{"compound": "ordered InAs0.75P0.25", "space_group": "Pmm2", "method": "r2SCAN+rVV10 shifted to the HSE06 gap", "refractive index n (λ → ∞)": 3.33, "ion-clamped dielectric constant": 11.1, "n(589 nm)": 3.72, "Δn (long-wavelength limit)": 0.012, "optical birefringence at 589 nm": 0.012, "optical absorption edge at 1 μm⁻¹ (direct transitions only) [eV]": 0.72}
{"compound": "AcAlRuO6", "space_group": "P-31c", "method": "r2SCAN shifted to the HSE06 gap", "refractive index n (λ → ∞)": 2.47, "ion-clamped dielectric constant": 6.09, "n(589 nm)": 2.47, "Δn (long-wavelength limit)": 0.185, "optical birefringence at 589 nm": 0.364, "optical absorption edge at 1 μm⁻¹ (direct transitions only) [eV]": 1.55}
{"compound": "TaIrCuGa", "space_group": "F-43m", "method": "r2SCAN shifted to the HSE06 gap", "refractive index n (λ → ∞)": 4.60, "ion-clamped dielectric constant": 21.2, "n(589 nm)": 5.34, "optical absorption edge at 1 μm⁻¹ (direct transitions only) [eV]": 1.76, "calculated offset of the absorption onset above the band gap [eV]": 0.80, "optical absorption edge at 10 μm⁻¹ (direct transitions only) [eV]": 1.78}
{"compound": "Cd3CoCl8", "space_group": "R-3m", "method": "r2SCAN+U+rVV10 shifted to the HSE06 gap", "refractive index n (λ → ∞)": 1.84, "ion-clamped dielectric constant": 3.38, "n(589 nm)": 1.87, "Δn (long-wavelength limit)": 0.049, "optical birefringence at 589 nm": 0.053, "Abbe number V_d": 39}
{"compound": "CoTe6O13", "space_group": "P-1", "method": "r2SCAN+U shifted to the HSE06 gap", "refractive index n (λ → ∞)": 2.20, "ion-clamped dielectric constant": 4.86, "n(589 nm)": 2.29, "Δn (long-wavelength limit)": 0.080, "optical birefringence at 589 nm": 0.099, "Abbe number V_d": 20}
{"compound": "ZnSnSbAs", "space_group": "R3m", "method": "r2SCAN+rVV10 shifted to the HSE06 gap", "refractive index n (λ → ∞)": 3.77, "ion-clamped dielectric constant": 14.2, "n(589 nm)": 4.14, "Δn (long-wavelength limit)": 0.115, "optical birefringence at 589 nm": 1.036, "optical absorption edge at 1 μm⁻¹ (direct transitions only) [eV]": 0.74}
{"compound": "Fe4OF7", "space_group": "Cm", "method": "r2SCAN+U shifted to the HSE06 gap", "refractive index n (λ → ∞)": 1.68, "ion-clamped dielectric constant": 2.83, "n(589 nm)": 1.74, "Δn (long-wavelength limit)": 0.186, "optical birefringence at 589 nm": 0.262, "optical absorption edge at 1 μm⁻¹ (direct transitions only) [eV]": 3.09}
{"compound": "(H3O)Br·H2O", "space_group": "P2_1/c", "method": "r2SCAN+rVV10 shifted to the HSE06 gap", "refractive index n (λ → ∞)": 1.62, "ion-clamped dielectric constant": 2.63, "n(589 nm)": 1.64, "Δn (long-wavelength limit)": 0.024, "optical birefringence at 589 nm": 0.025, "Abbe number V_d": 46}
{"compound": "GaH2P3O10·2H2O", "space_group": "P2/c", "method": "r2SCAN+rVV10 shifted to the HSE06 gap", "refractive index n (λ → ∞)": 1.55, "ion-clamped dielectric constant": 2.40, "n(589 nm)": 1.56, "Δn (long-wavelength limit)": 0.035, "optical birefringence at 589 nm": 0.036, "Abbe number V_d": 87}
{"compound": "TlLuSe2", "space_group": "R-3m", "method": "r2SCAN+rVV10 shifted to the HSE06 gap", "refractive index n (λ → ∞)": 2.77, "ion-clamped dielectric constant": 7.70, "n(589 nm)": 3.03, "Δn (long-wavelength limit)": 0.126, "optical birefringence at 589 nm": 0.165, "optical absorption edge at 1 μm⁻¹ (direct transitions only) [eV]": 2.99}
{"compound": "Na3AgZr2Se6", "space_group": "C2/m", "method": "r2SCAN shifted to the HSE06 gap", "refractive index n (λ → ∞)": 2.73, "ion-clamped dielectric constant": 7.47, "n(589 nm)": 3.66, "Δn (long-wavelength limit)": 0.306, "optical birefringence at 589 nm": 1.134, "optical absorption edge at 1 μm⁻¹ (direct transitions only) [eV]": 1.99}
{"compound": "BiCmO3", "space_group": "C2/m", "method": "r2SCAN shifted to the HSE06 gap", "refractive index n (λ → ∞)": 2.29, "ion-clamped dielectric constant": 5.26, "n(589 nm)": 2.38, "Δn (long-wavelength limit)": 0.057, "optical birefringence at 589 nm": 0.068, "Abbe number V_d": 20}
{"compound": "YbCoO3", "space_group": "Pnma", "method": "r2SCAN+U shifted to the HSE06 gap", "refractive index n (λ → ∞)": 2.28, "ion-clamped dielectric constant": 5.18, "n(589 nm)": 2.36, "Δn (long-wavelength limit)": 0.027, "optical birefringence at 589 nm": 0.050, "Abbe number V_d": 17}
{"compound": "TlBa2NpF8", "space_group": "I-4m2", "method": "r2SCAN shifted to the HSE06 gap", "refractive index n (λ → ∞)": 1.61, "ion-clamped dielectric constant": 2.59, "n(589 nm)": 1.63, "Δn (long-wavelength limit)": 0.010, "optical birefringence at 589 nm": 0.013, "Abbe number V_d": 46}
{"compound": "C6H10N2O2", "space_group": "P-1", "method": "r2SCAN+rVV10 shifted to the HSE06 gap", "refractive index n (λ → ∞)": 1.64, "ion-clamped dielectric constant": 2.69, "n(589 nm)": 1.66, "Δn (long-wavelength limit)": 0.136, "optical birefringence at 589 nm": 0.149, "Abbe number V_d": 52}
{"compound": "CuBr", "space_group": "Fm-3m", "method": "r2SCAN shifted to the HSE06 gap", "refractive index n (λ → ∞)": 2.34, "ion-clamped dielectric constant": 5.49, "n(589 nm)": 2.43, "optical absorption edge at 1 μm⁻¹ (direct transitions only) [eV]": 3.87, "calculated offset of the absorption onset above the band gap [eV]": 1.88, "optical absorption edge at 10 μm⁻¹ (direct transitions only) [eV]": 4.42, "expt.": "CuBr (F-43m): refractive index 2.117 (at 589.3 nm); CuBr (zincblende, F-43m): electronic permittivity 4.08"}
{"compound": "C12H11BrN2O2S", "space_group": "P-1", "method": "r2SCAN+rVV10 shifted to the HSE06 gap", "refractive index n (λ → ∞)": 1.95, "ion-clamped dielectric constant": 3.79, "n(589 nm)": 2.12, "Δn (long-wavelength limit)": 0.683, "optical birefringence at 589 nm": 1.005, "optical absorption edge at 1 μm⁻¹ (direct transitions only) [eV]": 2.78}
{"compound": "ordered TmSI0.5Cl0.5", "space_group": "Pmm2", "method": "r2SCAN+rVV10 shifted to the HSE06 gap", "refractive index n (λ → ∞)": 2.15, "ion-clamped dielectric constant": 4.61, "n(589 nm)": 2.24, "Δn (long-wavelength limit)": 0.083, "optical birefringence at 589 nm": 0.106, "Abbe number V_d": 17}
{"compound": "Rb3Rh2O4", "space_group": "Cmcm", "method": "r2SCAN shifted to the HSE06 gap", "refractive index n (λ → ∞)": 2.92, "ion-clamped dielectric constant": 8.53, "Δn (long-wavelength limit)": 2.145, "optical birefringence at 589 nm": 1.087, "optical absorption edge at 1 μm⁻¹ (direct transitions only) [eV]": 1.58, "calculated offset of the absorption onset above the band gap [eV]": 0.04}
{"compound": "CrP2O6", "space_group": "C2/c", "method": "r2SCAN+U shifted to the HSE06 gap", "refractive index n (λ → ∞)": 1.64, "ion-clamped dielectric constant": 2.69, "n(589 nm)": 1.66, "Δn (long-wavelength limit)": 0.051, "optical birefringence at 589 nm": 0.057, "Abbe number V_d": 53}
{"compound": "CaLaAgS3", "space_group": "Pnma", "method": "r2SCAN shifted to the HSE06 gap", "refractive index n (λ → ∞)": 2.50, "ion-clamped dielectric constant": 6.23, "n(589 nm)": 2.67, "Δn (long-wavelength limit)": 0.009, "optical birefringence at 589 nm": 0.028, "optical absorption edge at 1 μm⁻¹ (direct transitions only) [eV]": 2.83}
{"compound": "Ag2AuInBr6", "space_group": "R3", "method": "r2SCAN+rVV10 shifted to the HSE06 gap", "refractive index n (λ → ∞)": 2.17, "ion-clamped dielectric constant": 4.73, "n(589 nm)": 2.30, "Δn (long-wavelength limit)": 0.127, "optical birefringence at 589 nm": 0.186, "optical absorption edge at 1 μm⁻¹ (direct transitions only) [eV]": 2.39}
{"compound": "C20H17N3O3", "space_group": "P1", "method": "r2SCAN+rVV10 shifted to the HSE06 gap", "refractive index n (λ → ∞)": 1.80, "ion-clamped dielectric constant": 3.22, "n(589 nm)": 1.85, "Δn (long-wavelength limit)": 0.236, "optical birefringence at 589 nm": 0.283, "Abbe number V_d": 20}
{"compound": "CsSrScBr6", "space_group": "P-31c", "method": "r2SCAN+rVV10 shifted to the HSE06 gap", "refractive index n (λ → ∞)": 1.70, "ion-clamped dielectric constant": 2.89, "n(589 nm)": 1.74, "Δn (long-wavelength limit)": 0.010, "optical birefringence at 589 nm": 0.011, "Abbe number V_d": 28}
{"compound": "Ca3GaAs3", "space_group": "Cmce", "method": "r2SCAN+rVV10 shifted to the HSE06 gap", "refractive index n (λ → ∞)": 3.00, "ion-clamped dielectric constant": 8.99, "n(589 nm)": 3.69, "Δn (long-wavelength limit)": 0.088, "optical birefringence at 589 nm": 0.286, "optical absorption edge at 1 μm⁻¹ (direct transitions only) [eV]": 1.68}
{"compound": "K2PdI4", "space_group": "I4/mmm", "method": "r2SCAN+rVV10 shifted to the HSE06 gap", "refractive index n (λ → ∞)": 2.00, "ion-clamped dielectric constant": 4.01, "n(589 nm)": 2.16, "Δn (long-wavelength limit)": 0.373, "optical birefringence at 589 nm": 0.542, "optical absorption edge at 1 μm⁻¹ (direct transitions only) [eV]": 2.72}
{"compound": "CoMn3(PO4)4", "space_group": "Pm", "method": "r2SCAN+U shifted to the HSE06 gap", "refractive index n (λ → ∞)": 1.94, "ion-clamped dielectric constant": 3.74, "n(589 nm)": 2.08, "Δn (long-wavelength limit)": 0.095, "optical birefringence at 589 nm": 0.102, "optical absorption edge at 1 μm⁻¹ (direct transitions only) [eV]": 2.31}
{"compound": "Rb2Ag2PaTe4", "space_group": "C2/m", "method": "r2SCAN+rVV10 shifted to the HSE06 gap", "refractive index n (λ → ∞)": 2.61, "ion-clamped dielectric constant": 6.79, "n(589 nm)": 2.98, "Δn (long-wavelength limit)": 0.195, "optical birefringence at 589 nm": 0.382, "optical absorption edge at 1 μm⁻¹ (direct transitions only) [eV]": 2.00}
{"compound": "C12H12CoN4O4", "space_group": "C2/c", "method": "r2SCAN+rVV10 shifted to the HSE06 gap", "refractive index n (λ → ∞)": 1.71, "ion-clamped dielectric constant": 2.93, "n(589 nm)": 1.74, "Δn (long-wavelength limit)": 0.220, "optical birefringence at 589 nm": 0.250, "Abbe number V_d": 29}
{"compound": "Fe10O9F11", "space_group": "Pm", "method": "r2SCAN+U shifted to the HSE06 gap", "refractive index n (λ → ∞)": 2.02, "ion-clamped dielectric constant": 4.08, "n(589 nm)": 2.12, "Δn (long-wavelength limit)": 0.176, "optical birefringence at 589 nm": 0.176, "optical absorption edge at 1 μm⁻¹ (direct transitions only) [eV]": 1.75}
{"compound": "LaInS2", "space_group": "R3m", "method": "r2SCAN+rVV10 shifted to the HSE06 gap", "refractive index n (λ → ∞)": 2.72, "ion-clamped dielectric constant": 7.41, "n(589 nm)": 3.09, "Δn (long-wavelength limit)": 0.114, "optical birefringence at 589 nm": 0.240, "optical absorption edge at 1 μm⁻¹ (direct transitions only) [eV]": 2.60}
{"compound": "Tl2PaCl6", "space_group": "P2_1/c", "method": "r2SCAN+rVV10 shifted to the HSE06 gap", "refractive index n (λ → ∞)": 1.84, "ion-clamped dielectric constant": 3.40, "n(589 nm)": 1.88, "Δn (long-wavelength limit)": 0.007, "optical birefringence at 589 nm": 0.008, "Abbe number V_d": 36}